First-principles data

Task: estimate the TPSS result for SnGeO4 (space group Cmmm, #65).
Answer: volume 11 Å³/atom

Task: estimate the PET-OMAD-S (machine-learned potential) result for orthorhombic Al6Mn (+0.75% equibiaxial strain in (001)).
Answer: volume 15 Å³/atom

Q: What does PBEsol give for TiSi3C4 (space group P3m1, #156) (at 3 GPa)?
A: The volume is 11 Å³/atom.

Q: What does PBE give for AlGaNAs (space group P3m1, #156) (under biaxial strain of -3% in the (0001) plane, other dimensions fixed)?
A: The density of states within about 0.2 eV of the Fermi level is 0.146 states/eV per atom, the energy relative to the unstrained cell is 21.62 meV/atom and the mean in-plane stress, positive in tension is -7.262 GPa.

Q: What does PBEsol give for TiVSi2 (space group Cmmm, #65)?
A: The calculated band gap is 0.0 eV.

Task: estimate the r2SCAN result for NiLiP2O7 (space group C2, #5) (-1.6% equibiaxial strain in (100)).
Answer: longest distance from Ni to its first shell of neighbours 2.092 Å and strain normal to the (100) plane 1.222 %

Task: estimate the r2SCAN result for ZrNbO4 (space group P4/mmm).
Answer: density of states within about 0.2 eV of the Fermi level 0.751 states/eV per atom

Task: estimate the PBEsol result for Ga2AlN3 (space group Immm).
Answer: hole mass (harmonic mean over directions) 0.585 m_e